{"compound": "vanadium gallium boride V2GaB2", "space_group": "Pmmn", "method": "r2SCAN", "crystallographic density Dx [g cm⁻³]": 6.33, "energy relative to competing phases [meV/atom]": 112, "cohesion energy [eV per atom]": 5.53, "density of states at the Fermi level [per eV per atom]": 0.41}
{"compound": "barium strontium tungsten oxide Ba2SrWO6", "space_group": "P2_1/c", "method": "r2SCAN", "crystallographic density Dx [g cm⁻³]": 6.73, "energy relative to competing phases [meV/atom]": -39, "cohesion energy [eV per atom]": 6.08}
{"compound": "manganese chloride MnCl2", "space_group": "P4_2/nmc", "method": "r2SCAN+U", "crystallographic density Dx [g cm⁻³]": 2.56, "observed": "MnCl2 (scacchite, R-3m): density 2.977 g/cm³ (given as specific gravity)"}
{"compound": "lithium gold sulfide LiAuS2", "space_group": "C2/m", "method": "r2SCAN", "crystallographic density Dx [g cm⁻³]": 5.74, "energy relative to competing phases [meV/atom]": 22, "cohesion energy [eV per atom]": 3.33}